perovskite SrTiO3 with 1 C for Ti in 4 formula units, stress-free, space group P1, pseudocubic axes a ≤ b ≤ c by LDA (remark: not checked against measurements; the cell is polar, so this may be a frozen ferroelectric's response; omits the quantum motion that keeps real SrTiO3 non-polar; includes local shifts around the defects) -> ionic polarization from formal charges 54.7 μC/cm²
gas-phase reaction MgF2 → MgF + F by a collision-limit estimate on PBE0-D3(BJ) (remark: not checked against measurements) -> log10 of an upper bound on the high-pressure rate constant in s⁻¹ (200 °C) -44.2, log10 of an upper bound on the high-pressure rate constant in s⁻¹ (300 °C) -33.5, log10 of an upper bound on the high-pressure rate constant in s⁻¹ (400 °C) -26.1
amorphous SiO2 with 4.1 OH per nm², reaction O-H* + RuO4 → O-RuO3(OH)* at a full inhibitor layer of butanoic acid (bound by nPrCOOH + OH* → C4H7O2* + H2O; 3.4 per nm²), 1.45 nm² cell by r²SCAN+rVV10 (remark: an unconfirmed saddle; one patch of a glass that a learned potential made; the slab has a lower form) -> Bader charge of the reacting H atom at the transition state 0.65 e, Bader charge of the reacting Ru atom at the transition state 2.42 e
TiB2 (P6/mmm), bound O–vacancy pair, with the vacancy on the Ti site,, vacancy creation plus O insertion beside 2 B, H2O dissociating to supply O and give off H2, removed Ti at the pure element's chemical potential by r²SCAN+rVV10 on rescaled r²SCAN geometries (remark: not checked against measurements) -> solution energy (without zero-point energy) 8.14 eV, solution energy (with zero-point energy from r2SCAN) 7.93 eV
the gas-phase dissociative electron attachment e⁻ + Hf(CF3)Cl3 → HfCl3⁻ + CF3 by ωB97M-V//ωB97X-D3(BJ) (remark: not checked against measurements) -> thermochemical threshold energy at 0 K 1.89 eV
chlorine at the coincidence-lattice interface of iridium (111) with the aluminum-terminated (0001) face of α-phase Al2O3, lowest-energy site, one solute atom per 0.77 nm², 3:1 surface unit cell match, twist angle 30°, Al2O3 strain -1.1% and -1.1% by r²SCAN (remark: an idealized interface, with no sites tried inside the Al2O3) -> shortest Cl-Ir distance from the solute 2.28 Å, shortest Cl-O distance from the solute 2.53 Å, shortest Cl-Al distance from the solute 2.79 Å, Bader charge of the Cl solute -0.39 e, Voronoi volume of the Cl solute 15.6 Å³
S substituting for Si at the coincidence interface of Si-terminated NiSi2(111) with Ti-terminated TiN(111), one solute atom per 0.88 nm², matched at 7:12 surface cells, rotated by 10.9°, TiN strained by -2.8% and -2.8% by RPBE (remark: the same calculation in r2SCAN missed its lab check; an idealized interface, with no sites tried inside the TiN; the conductor would break within itself first) -> Rice-Wang change in the work of separation per solute atom (negative if embrittling) (solute on the TiN fracture surface) -2.84 eV
the reaction MeCpH* → (MeCp)* + H* on Rh(111), MeCpH: 1-methylcyclopentadiene by RPBE//rev-vdW-DF2 -> activation barrier from the adsorbed reactant 0.39 eV, energy of the transition state relative to the gas-phase reactant -0.26 eV
amorphous indium-zinc oxide (1:5 In:Zn), O atom (bonded to 4 Zn; 2.78 Å from the defect) at interstitial H (charge +1; as a hydroxyl; nearest metals Zn at 2.4 Å, Zn at 2.4 Å, Zn at 2.4 Å, Zn at 2.5 Å and Zn at 2.5 Å) by r²SCAN (remark: such values missed their lab check; a learned potential made the glass) -> quadrupole coupling C_Q of ¹⁷O -3.31 MHz, field-gradient asymmetry η 0.66
180° domain wall on (010) in polar orthorhombic (Pca21) Hf0.5Zr0.5O2, with the tetragonal pattern kept and the polar layers in register, cations ordered in planes that alternate along c, at +2% biaxial strain across the polar axis by r²SCAN+rVV10 (remark: not checked against measurements) -> wall energy 263.8 mJ/m², barrier for the whole wall to move one step (with oxygen staying in its cation tetrahedron) 78.3 mJ/m², field that removes the barrier for the whole wall to move at 0 K (with oxygen staying in its cation tetrahedron) 5.2 MV/cm, change in polarization across the wall (with oxygen staying in its cation tetrahedron) 92.3 μC/cm², expansion across the wall 12 pm
NHN* dissociation to NH* and N* on HfN(100) with mixed Hf/N termination by rev-vdW-DF2 (remark: this method missed its lab check; the program warned about an electronic state; only an estimate, as no saddle converged) -> activation barrier from the adsorbed reactant 1.21 eV
In2O3 in the amorphous phase, O atom (bonded to 3 In at 2.08 to 2.19 Å), pristine structure from quench run 2 by r²SCAN (remark: such values missed their lab check; a learned potential made the glass) -> quadrupole coupling C_Q of ¹⁷O 5.98 MHz, field-gradient asymmetry η 0.43
gas-phase dissociative electron attachment e⁻ + Si(vinyl)2 → Si(vinyl)⁻ + C2H3 by CCSD(T)//ωB97X-D3(BJ) (remark: not checked against measurements) -> thermochemical threshold energy at 0 K 2.52 eV
Al-substituted Pbca ZrO2 (antipolar orthorhombic), Al/(all cations) = 6.25%, compensating O vacancy site fraction = 1.56%, epitaxially strained to the (001) plane of the polar phase at -1% biaxial strain, in its own lowest-energy orientation, single Zr30Al2O63 SQS by r²SCAN+rVV10 -> mean Bader charge of Al 2.59 e, mean Bader charge of Zr 2.69 e, mean Bader charge of O -1.36 e
N(CH3)2 adsorbed on silicon-terminated C54-TiSi2(111) after deposition of 8.8 at./nm² of silicon, 1.82 nm² of surface per periodic cell by RPBE//rev-vdW-DF2 (remark: the same calculation in rev-vdW-DF2 missed its lab check on clean surfaces; the surface itself rearranges; the search may have missed a lower arrangement of the layer; the clean surface's cell may differ in width) -> change in adsorption energy from the clean surface (positive if weaker) 0.17 eV
amorphous Ta2O5 with 4.7 OH per nm², reaction O-H* + Ru(EtCp)(NC4H4) → O-Ru(EtCp)* + pyrrole (Ru(EtCp)(NC4H4) = (ethylcyclopentadienyl)(pyrrolyl)ruthenium), 1.27 nm² cell, gas at 10 Pa by transition-state theory on optB88-vdW//r²SCAN+rVV10 (remark: r2SCAN+rVV10 missed its lab check on sticking probabilities; a lower path may exist; one patch of a glass that a learned potential made; the slab has a lower form) -> log10 of the net rate per site in s⁻¹, ignoring competing reactions (150 °C) -4.1, log10 of the net rate per site in s⁻¹, ignoring competing reactions (250 °C) 0.0, log10 of the net rate per site in s⁻¹, ignoring competing reactions (350 °C) 2.7, log10 of the net rate per site in s⁻¹, ignoring competing reactions (450 °C) 3.6